## wurtzite gallium mononitride (P6₃mc), arsenic dopant on a nitrogen site adjacent to a beryllium dopant on a gallium site, charge 0, spin 1/2, about Cs symmetry
r²SCAN on HSE06 geometries results
net unpaired spin on all arsenic atoms combined: 0.43 electrons
net unpaired spin on all beryllium atoms combined: 0.07 electrons
net unpaired spin on all gallium atoms combined: 0.07 electrons
net unpaired spin on all nitrogen atoms combined: 0.44 electrons

## zinc-blende gallium monoarsenide, oxygen dopant on an arsenic site adjacent to a selenium dopant on an arsenic site, charge +1, spin 1/2, about Cs symmetry
DD-PBE0 on HSE06 geometries results
remark: this charge is never the stable one
net unpaired spin on all arsenic atoms combined: 0.31 electrons
net unpaired spin on all gallium atoms combined: 0.55 electrons
net unpaired spin on all oxygen atoms combined: 0.08 electrons
net unpaired spin on all selenium atoms combined: 0.05 electrons

## diamond-cubic germanium (Fd3̄m), arsenic-vacancy complex, at the measured lattice, charge -2, spin 1/2, about Cs symmetry
r²SCAN on HSE06 geometries results
remark: probably depends on the cell's size; sensitive to the k-mesh
net unpaired spin on all arsenic atoms combined: 0.01 electrons
net unpaired spin on all germanium atoms combined: 0.99 electrons

## tetragonal germanium oxide, arsenic dopant on a germanium site, charge 0, spin 1/2, about D2h symmetry
HSE06 results
remark: this charge is never the stable one
net unpaired spin on all arsenic atoms combined: 0.28 electrons
net unpaired spin on all germanium atoms combined: 0.08 electrons
net unpaired spin on all oxygen atoms combined: 0.64 electrons